HSE06 predicts that the oxygen vacancy with an added nitrogen atom near the interface of amorphous SiO$_{2}$ deposited on β-Ga$_{2}$O$_{3}$($\bar{2}$01) (β-Ga$_{2}$O$_{3}$, d = 1.0 Å from interface 1) (remark: one site in one model; this method missed its lab check) has an isotropic part of the 17O hyperfine tensor at the atom with the largest spin, charge state +1 of -23.1 MHz.
HSE06 predicts that the O interstitial near the interfaces of a ZrO$_{2}$/SiO$_{2}$/Si(001) gate stack (1.5 Å into the amorphous SiO2 from interface 3, the second interface of SiO2 with ZrO2, bonded to 1 O + 1 Si at charge 0, bonded to 2 Si at charge -2) (remark: one site in one model; this method missed its lab check) has an isotropic part of the 17O hyperfine tensor at the atom with the largest spin, charge state -1 of -74.0 MHz.